strained Si0.5Ge0.5(001)-(2×1):H, lattice-matched in plane to Si (strain −2.0%), reaction Ge2H6(g) + H* → GeH3* + GeH4(g) (exchange with a surface group; the molecule's Ge atom gives one of its own H atoms to the leaving group, and takes the surface's) at a surface Si atom, slab model with a 2.36 nm² lateral cell / r²SCAN+rVV10 (remark: one random arrangement of the alloy) / length of the new Ge-Si bond in the product 2.37 Å / length of the new Ge-H bond in the product 1.53 Å
bare Si(100), with buckled dimers (p(2×2)), reaction GeCl4 → GeCl3* + Cl*, 1.18 nm² cell / r²SCAN+rVV10 / length of the new Ge-Si bond in the product 2.37 Å / length of the new Cl-Si bond in the product 2.07 Å